Computed values

Task: estimate the PBEsol result for the (110) surface plane of La2Sb [Pnma] (8.1 Å thick film).
Answer: workfunction 2.89 eV

Task: estimate the AM05 result for the (11-20) surface plane of Hf2NbMoC4 [R3m] (8.0 Å thick film).
Answer: workfunction 3.41 eV

Q: What does PBEsol give for the (110) surface plane of AuCu2Zn [Pmmm] (8.7 Å thick film)?
A: The workfunction is 4.96 eV.

Task: estimate the r2SCAN result for the (100) surface plane of Ir5Pt [Cmmm] (3.8 Å thick film).
Answer: workfunction 5.84 eV

Task: estimate the HISS result for the (100) surface of Fe2Ir [C2/m] (16.7 Å film).
Answer: workfunction 4.12 eV

Q: What does optPBE-vdW give for the (110) surface plane of Ti2GeSi3 [Pmm2] (6.7 Å thick film)?
A: The workfunction is 4.09 eV.

Task: estimate the r2SCAN result for the (11-20) surface plane of Sc3S2 [R-3m] (7.1 Å thick film).
Answer: workfunction 3.06 eV

Q: What does PBEsol give for the (110) surface plane of W5RuIr4 [P4/mmm] (7.8 Å thick film)?
A: The workfunction is 4.91 eV.